Simulation summary

intermetallic Ag$_7$In in Fmmm, #69 | GGA-PBEsol | B$_0$: 113 GPa
VZrS$_3$Se in Pm, #6 | r2SCAN+rVV10 | B$_0$: 36 GPa